Computed values

crystal, space group, case, functional, remark, result
silicon, -, "selenium–vacancy defect pair (Se_Si–v_Si), net spin 1 μB at charge +1 and 2 μB at charge 0", HSE, the spin is unsure; such values missed their lab check, "Franck–Condon shift dFC in charge state +1, from the geometry of charge state 0 0.23 eV; Huang–Rhys factor in charge state +1, starting from the geometry of charge state 0 16; effective phonon frequency ħΩ for charge state +1 in the +1/0 configuration coordinate diagram 14 meV; Franck–Condon shift dFC in charge state 0, from the geometry of charge state +1 0.26 eV; Huang–Rhys factor in charge state 0, starting from the geometry of charge state +1 18; effective phonon frequency ħΩ for charge state 0 in the +1/0 configuration coordinate diagram 14 meV"
m-hafnium oxide, -, "rhodium-for-hafnium substitution (Rh_Hf), net spin 3 μB at charge +2 and 2 μB at charge +1", r²SCAN, the same atoms are lower as another defect; the spin is unsure; one charge would lose its carrier to a band; from an extrapolated curve; such values missed their lab check, "Franck–Condon shift dFC in charge state +2, from the geometry of charge state +1 0.45 eV; Huang–Rhys factor in charge state +2, starting from the geometry of charge state +1 10"
β-Si3N4, P63/m, "Si on N's site next to a vacancy of N, on the N site with 3 Si neighbours at a mean 1.74 Å and the N site with 3 Si neighbours at a mean 1.74 Å, net spin 0 μB at charge -2 and 1 μB at charge -3", DD-r2SCAN, such values missed their lab check, "Franck–Condon shift dFC in charge state -2, from the geometry of charge state -3 0.83 eV; Huang–Rhys factor in charge state -2, starting from the geometry of charge state -3 15; effective phonon frequency ħΩ for charge state -2 in the -2/-3 configuration coordinate diagram 46 meV; Franck–Condon shift dFC in charge state -3, from the geometry of charge state -2 0.78 eV; Huang–Rhys factor in charge state -3, starting from the geometry of charge state -2 14; effective phonon frequency ħΩ for charge state -3 in the -2/-3 configuration coordinate diagram 45 meV"
zinc-blende SiGe, -, "manganese-for-silicon substitution (Mn_Si), an ordered alloy, net spin 2 μB at charge +1 and 3 μB at charge 0", HSE, may be a broken-symmetry spin state; such values missed their lab check, "Franck–Condon shift dFC in charge state +1, from the geometry of charge state 0 0.09 eV; Huang–Rhys factor in charge state +1, starting from the geometry of charge state 0 5.3; effective phonon frequency ħΩ for charge state +1 in the +1/0 configuration coordinate diagram 16 meV; Franck–Condon shift dFC in charge state 0, from the geometry of charge state +1 0.06 eV; Huang–Rhys factor in charge state 0, starting from the geometry of charge state +1 3.6; effective phonon frequency ħΩ for charge state 0 in the +1/0 configuration coordinate diagram 17 meV"
4H-silicon carbide, P6_3mc, "phosphorus–hydrogen defect pair (P_Si–H_i), on the hexagonal site of Si, net spin 0 μB at charge +2 and 1 μB at charge +1, in a metastable form at charge +2", r²SCAN, one charge is never the lowest (negative U); the pair isn't bound at some charges; such values missed their lab check, "Franck–Condon shift dFC in charge state +2, from the geometry of charge state +1 1.22 eV"
gallium nitride, -, "zinc-for-gallium substitution (Zn_Ga), net spin 1 μB at charge 0 and 0 μB at charge -1", HSE, from an extrapolated curve; such values missed their lab check, "Franck–Condon shift dFC in charge state 0, from the geometry of charge state -1 0.30 eV; Huang–Rhys factor in charge state 0, starting from the geometry of charge state -1 7.8"
α-quartz silica, P3_221, "bromine-for-oxygen substitution (Br_O), net spin 0 μB at charge +1 and 1 μB at charge 0", HSE, such values missed their lab check, "Franck–Condon shift dFC in charge state +1, from the geometry of charge state 0 3.21 eV"
baddeleyite (zirconia), -, "rhenium-for-zirconium substitution (Re_Zr), net spin 1 μB at charge +2 and 2 μB at charge +1", r²SCAN, such values missed their lab check, "Franck–Condon shift dFC in charge state +2, from the geometry of charge state +1 0.84 eV; Huang–Rhys factor in charge state +2, starting from the geometry of charge state +1 17; effective phonon frequency ħΩ for charge state +2 in the +2/+1 configuration coordinate diagram 42 meV; Franck–Condon shift dFC in charge state +1, from the geometry of charge state +2 0.90 eV; Huang–Rhys factor in charge state +1, starting from the geometry of charge state +2 18; effective phonon frequency ħΩ for charge state +1 in the +2/+1 configuration coordinate diagram 42 meV"
InGaZnO4, P2/m, "Zn on Ga's site next to a vacancy of O, with its cations ordered, on the O site with 2 Ga + 2 Zn neighbours at a mean 1.99 Å, net spin 1 μB at charge 0 and 0 μB at charge -1", HSE, one charge is never the lowest (negative U); such values missed their lab check, "Franck–Condon shift dFC in charge state 0, from the geometry of charge state -1 1.20 eV; Huang–Rhys factor in charge state 0, starting from the geometry of charge state -1 58; effective phonon frequency ħΩ for charge state 0 in the 0/-1 configuration coordinate diagram 17 meV; effective phonon frequency ħΩ for charge state -1 in the 0/-1 configuration coordinate diagram 21 meV; emission FWHM at 0 K for hole capture in charge state -1 0.46 eV"